compound, symmetry, system, method, remark, result
Li7VN4, P42/nmc, "neutral Li vacancy (next to 4 Li, 4 N and 2 V), 48-atom cell, from the pure elements", r2SCAN, -, E_f 2.43 eV
ordered Hf0.8Zr0.2Se2, "C2/m, No. 12", -, rVV10, doubtful, electron band mass 0.47 m_0
U2N2Te, I4/mmm, -, HSEsol, -, largest atomic spin magnetic moment 1.532 μB
ordered AlP0.6As0.4, "Cm, No. 8", "(010) surface plane, thickness t = 3.9 Å", HSE06, -, surface formation energy 0.72 J/m²
ZnNiBa2, "R3m, No. 160", "(11-20) surface plane, thickness t = 6.5 Å", WC, -, mean density of states in a window of roughly ±0.2 eV centred on E_F 0.674 states/eV per atom
NiAs-type PdTe, -, "(10-10) surface plane, thickness t = 3.6 Å", HSE03, -, mean density of states in a window of roughly ±0.2 eV centred on E_F 0.450 states/eV per atom
CoRhHfSc, "F-43m, No. 216", -, HSE06, -, magnetic moment per atom 0.27 Bohr magnetons per atom
SnIn3Pd12, "P4/mmm, No. 123", "Ga on the In site (Ga_In) (site 1 of 2), 1 out of 6", r²SCAN+D3(BJ)-ATM, -, substitution energy 0.20 eV
MgCa5, "P-6m2, No. 187", "Al on the Mg site (Al_Mg), 1 out of 4", PBEsol, -, mean density of states in a window of roughly ±0.4 eV centred on E_F 1.195 states/eV per atom
WMnB4, "P2_1/m, No. 11", -, r2SCAN, -, calculated E_gap 0.00 eV
W4NbS10, "Cm, No. 8", "neutral S vacancy defect (Vac_S) (site 3 of 10), 30 atoms/cell", HSE03+SOC, -, mean density of states in a window of roughly ±0.4 eV centred on E_F 0.186 states/eV per atom
Fe4Mn, "R-3m, No. 166", "(0001) surface plane, thickness t = 8.0 Å", WC, -, vacuum work function 3.73 eV
InPd3Mg4, "P4/mmm, No. 123", "Al on the Mg site (Al_Mg), 1 out of 16", HISS, -, mean density of states in a window of roughly ±0.4 eV centred on E_F 0.277 states/eV per atom
SrCuSF, P4/nmm, "Bi substituting for S, 1 in 8", r2SCAN, -, a-axis length 3.983 Å; c lattice constant 8.787 Å; ⟨d⟩ from the doped site to its 4 NNs 2.636 Å; change in average atomic volume 3.913 %
ZrHf2Y4O12, "P1, No. 1", -, r²SCAN-L, doubtful, electron band mass 2.05 m_0
Sc2NS, "P6_3/mmc, No. 194", "neutral N on the S site (N_S), 32 atoms/cell", optB88-vdW, -, mean density of states in a window of roughly ±0.4 eV centred on E_F 0.354 states/eV per atom
AgNiSc2, "P4/mmm, No. 123", -, PBEsol, without LO-TO splitting, maximum zone-center phonon frequency (no LO-TO splitting) 253 cm⁻¹
Al8Ag, "I4/mmm, No. 139", "(101) surface plane, thickness t = 10.9 Å", r²SCAN+SOC, -, mean density of states in a window of roughly ±0.2 eV centred on E_F 0.437 states/eV per atom
Ag3AuSc2, "P4mm, No. 99", "In on the Au site (In_Au), 1 out of 4", PET-MAD-S 1.6 (machine-learned potential), -, substitution energy 0.85 eV
PtKRbTe2, "Imm2, No. 44", -, SevenNet-l3i5+D3(BJ) (machine-learned potential), -, B_0 28 GPa
cubic TiC, -, "Re on the Ti site (Re_Ti), 12.5% Re substitution", r²SCAN+SOC, -, mean density of states in a window of roughly ±0.4 eV centred on E_F 0.323 states/eV per atom
ZrS, "P4/nmm, No. 129", -, optB88-vdW, -, mean density of states in a window of roughly ±0.4 eV centred on E_F 0.631 states/eV per atom
Au3In4Sn2, P-3m1, "Zn substituting for Sn, 1 in 8", r2SCAN, -, mean density of states in a window of roughly ±0.4 eV centred on E_F 0.319 states/eV per atom
Sc6PtP2Se3, P-1, "neutral Pt-on-P antisite, 36-atom cell, from the pure elements", HSE06, doubtful: it includes the strain energy of another functional's geometry, E_f 1.18 eV
BaP3, "P2_1/c, No. 14", "K on the Ba site (K_Ba), 1 out of 8", r2SCAN, -, a-axis length 6.559 Å; b-axis lattice constant 7.749 Å; c lattice constant 8.254 Å; ⟨d⟩ from the doped site to its 10 NNs 3.438 Å; change in average atomic volume -0.297 %
CaZn3Al, I4mm, "(100) surface, 6.2 Å film", LDA, doubtful: it includes the strain energy of another functional's geometry, surface formation energy 1.10 J/m²
β-Y2Si2O7, "C2/m, No. 12", "Ti on the Si site (Ti_Si), 1 out of 6", OFR2, doubtful: it includes the strain energy of another functional's geometry, substitution energy -0.74 eV
SrS2O6, -, "Cl substituting for S in a sheet, 12.5% Cl", PBEsol, -, calculated E_gap (HOMO-LUMO) 0.872 eV
PdBaS2, -, "(110) film, thickness t ≈ 11 Å", PBEsol, -, electron affinity 2.90 eV
Na3HoCl6, P21/c, "(010) surface, 7.2 Å film", PBEsol+SOC, -, surface formation energy 0.23 J/m²
ordered InAs0.2Sb0.8, "Cm, No. 8", "(010) surface plane, thickness t = 4.6 Å", r²SCAN+D3(BJ)-ATM, doubtful: it includes the strain energy of another functional's geometry, surface formation energy 0.46 J/m²
SnTeS4, "C2/m, No. 12", "sheet, 2 ML", HSE06+D3, -, calculated direct band gap 1.573 eV